crystal, symmetry, case, method, remark, result
SrPdS2, I41/amd, -, DFT-HSE06, -, computed minimum vertical gap between the valence and conduction bands 2.34 eV
K12BaY13BiS25, "P1, #1", -, DFT-r2SCAN, -, theoretical density 3.36 g/cm^3; energy above the convex hull of competing phases 18 meV per atom; E_coh per atom 4.87 eV per atom
Hf3W5Se10Cl6F6, Amm2, -, r²SCAN+rVV10, -, magnetic moment per atom 0.0 μB per atom
W2O7, I-4, (101) surface, DFT-r2SCAN, -, specific surface energy 0.6 J m⁻²
indium tungsten oxide In2WO4, "C2, #5", -, r²SCAN+rVV10, -, modulus of rigidity (G) 7 GPa; Young's modulus (Y) 19 GPa
sodium yttrium sulfide, "R-3m, #166", -, "r²SCAN+rVV10, without spin-orbit coupling, over all directions", -, conduction-band effective mass 0.55 m_e
NaGdOs3Si3, P4/nmm, -, DFT-r2SCAN, the magnetic order is undecided, magnetic moment per atom 0.9 μB per atom
Ba3GeO, Pnma, Ag on Ba's site, "the study of a defect (r²SCAN+rVV10, against HSE06's band edges)", -, "formation energy of the defect with the Fermi level at mid-gap, under growth conditions that favour it 0.90 eV"
BaPbCo2Fe2F12, "Cc, #9", -, DFT-HSE06, -, theoretical density 4.85 g/cm^3; energy above the convex hull of competing phases 48 meV per atom
Cd2TaNbO7, Imma, (010) surface, DFT-r2SCAN, -, E_vac − E_VBM 6.2 eV
molybdenum manganese silicide Mo2MnSi2, "P4/mbm, #127", -, DFT-r2SCAN, -, formation energy per atom -0.4 eV per atom
magnesium indium telluride Mg3InTe4, "Pm-3m, #221", -, DFT-r2SCAN, -, average volume per atom 27 Å^3/atom